Q: What does scalar-relativistic Hartree-Fock give for the Rh + Cd system (two neutral atoms in free space) (lowest-energy state found, with respect to the isolated atoms) (remark: not checked against measurements)?
A: The interaction energy (2.4 Å apart) is 0.670 eV.

Q: What does a mean-field microkinetic model on RPBE//rev-vdW-DF2 (worse than guessing on published processes) give for TiAl thermal ALD (Ti(CH3)Cl3 → AlH(CH3)2) on Al-terminated gamma-TiAl(110) (doses: 10 Pa for 2 s then 100 Pa for 10 s, with 5 s purges) (remark: this model missed its lab check; growth from the precursor alone may be false; the model has no sink for the precursor's carbon, so any that stays limits growth; some by-products' volatility is assumed; saturation is unsure, as dense layers rebuild the surface; self-limited growth, with solid TiC favoured; the amount may depend on the film's assumed reach; the precursor alone deposits more if its residues can form a compound)?
A: The net Al growth per cycle (200 °C) is 11 atoms/nm² and the net Ti growth per cycle (200 °C) is 9.4 atoms/nm².

Task: estimate the CCSD(T)//ωB97X-D3(BJ) result for the gas-phase dissociative ionization e⁻ + MoSCl3 → MoSCl2⁺ + Cl + 2 e⁻ (remark: not checked against measurements; some of this molecule's thresholds have a large triples correction).
Answer: thermochemical threshold energy at 0 K 12.04 eV

Task: estimate the rev-vdW-DF2 result for a single Al adatom on clean RuAl(110) (remark: the same calculation in r2SCAN+rVV10 missed its lab check on metal adatoms).
Answer: adsorption energy from the free atom (negative if bound) -4.212 eV

Q: What does r2SCAN+rVV10//rev-vdW-DF2 give for CH2NHC(ads) → CH2NC(ads) + H(ads) on Ni-terminated δ-Ni2Si(100) (axes b < a < c) (remark: not checked against measurements)?
A: The reaction energy (each species adsorbed separately) is -0.19 eV.

Q: What does hybrid DFT (HSE06) give for Al in place of Hf in a stack of (010) monoclinic HfO2 between (001) TiN electrodes (7-fold O-coordinated site in m-HfO2, 8.5 Å from the electrode's outermost plane at interface 1, 9.4×10¹³ cm⁻²) (remark: one site in one model; a hybrid's energy for a metal is a doubtful reference; not checked against measurements)?
A: The formation energy at the electrode's Fermi level (against fcc Al and hcp Hf) is 1.51 eV.

Q: What does hybrid DFT (HSE06) give for an Al dopant on a La site (Al_La) in A-lanthanum sesquioxide (charge +1, spin 1/2, about Cs symmetry, nucleus: La with 7 O at 2.35 to 2.77 Å, 4.98 Å from the atom with the most spin, mean of 2 alike)?
A: The net spin on the atom (in its Voronoi cell) is 0.000 electrons.

Q: What does HSE06 on r2SCAN geometries give for a Ga atom (bonded to 5 O; to 4 O without the defect; 2.36 Å from the defect) at an O vacancy holding two H (charge +2; as one H on metal and a hydroxyl; the missing O was bonded to 1 In, 1 Ga and 1 Zn; nearest metals Ga at 2.1 Å, Zn at 2.5 Å, In at 2.7 Å, Zn at 3.3 Å and Ga at 3.5 Å) in amorphous In-Ga-Zn oxide (In:Ga:Zn = 1:3:6) (remark: such values missed their lab check; a learned potential made the glass)?
A: The quadrupole coupling C_Q of ⁷¹Ga is 27.2 MHz.

Q: What does HSE06 on r2SCAN geometries give for an In atom (bonded to 5 O; 3.00 Å from the defect) at interstitial H (charge -1; as a hydroxyl; nearest metals In at 2.7 Å, In at 2.7 Å, In at 2.9 Å, In at 3.0 Å and Ga at 3.0 Å) in amorphous In-Ga-Zn-O (In:Ga:Zn = 3:1:1) (remark: such values missed their lab check, which had only other elements; a learned potential made the glass; metals trap two of the electrons, and in HSE06 such forms are almost never as stable as charge +1)?
A: The quadrupole coupling C_Q of ¹¹⁵In is 175 MHz.

Task: estimate the PBE0-D3(BJ)//ωB97X-D3(BJ) result for the gas-phase dissociation AlMe(NH3) → Al(NH3) + CH3 (remark: not checked against measurements; a structure keeps a stray imaginary mode).
Answer: bond dissociation energy at 0 K 2.83 eV

Task: estimate the B3LYP-D4/C-PCM with no outer waters result for [Fe(C2F3O2)(H2O)5]²⁺(aq) (octahedral, sextet, ligand bound by 1 carboxyl O; ligand, in any protonation state: trifluoroacetate).
Answer: bond length from Fe to the ligand's carboxyl O 1.953 Å, shortest bond length from Fe to water 2.037 Å and longest bond length from Fe to water 2.067 Å

Q: What does rev-vdW-DF2 on r2SCAN+rVV10 geometries give for the reaction Al-N + NH3 → Al-NH2 + H-N of one molecule with one Al-N bond in amorphous AlN (lowest found in a search over such bonds) (remark: the same calculation in r2SCAN+rVV10 missed its lab check on reaction energies; a learned potential made the glass; the search is unsure in glasses with a metal; the attacked bond doesn't fully break; includes a lasting rearrangement of the glass)?
A: The reaction energy (from the free gas and the empty glass, negative if favourable) is -0.23 eV.